Simulation summary

1. Si3N4/Al0.25Ga0.75N (polar faces), Si atom (bonded to 4 N at 1.71 to 1.87 Å; 1.9 Å from the defect's centre; 1.2 Å into the amorphous Si3N4 from the interface at the N face (000-1) of Al0.25Ga0.75N) at an N dangling bond (backed by two Ga and one Al) (charge -1; 0.7 Å into the Al0.25Ga0.75N from the interface at the N face (000-1) of Al0.25Ga0.75N) in a stack: HSE (remark: one small model of the interface; the defect has rebonded away from its first site) ground-state intrinsic atomic orbital (IAO) charge on the silicon atom 1.44 e
2. nitrided SiO2/4H-SiC (polar faces), Si atom (bonded to 3 C at 1.87 to 1.90 Å; 3.2 Å from the defect's centre; 0.8 Å into the 4H-SiC from the interface at the Si face (0001) of 4H-SiC) at an O vacancy with added H (charge 0; spin moment 1 μB; 1.6 Å into the amorphous SiO2 from the interface at the Si face (0001) of 4H-SiC) in a stack: HSE (remark: one small model of the interface; a lower structure may be missing) ground-state intrinsic atomic orbital (IAO) charge on the silicon atom 0.75 e
3. SiO2 on Si(111) (model 2), Si atom (bonded to 3 O at 1.61 to 1.63 Å and 1 Si at 2.34 Å; 4.0 Å from the defect's centre; 0.6 Å into the amorphous SiO2 from the interface) at a Si dangling bond (backed by three O) (charge 0; spin moment 1 μB; 1.2 Å into the amorphous SiO2 from the interface) in a stack: HSE (remark: one small model of the interface) ground-state intrinsic atomic orbital (IAO) charge on the silicon atom 1.48 e
4. HfO2/SiO2/(001) Si heterostructure, Si atom (bonded to 4 O at 1.60 to 1.63 Å; bonded to the added O; 1.7 Å into the amorphous SiO2 from the SiO2/HfO2 interface nearest the channel's upper face) at interstitial O (charge -2; 3.1 Å into the amorphous SiO2 from the SiO2/HfO2 interface nearest the channel's upper face) in a stack: HSE (remark: one small model of the interface; includes a wider rearrangement of the stack; atoms move off their sites) ground-state intrinsic atomic orbital (IAO) charge on the silicon atom 1.78 e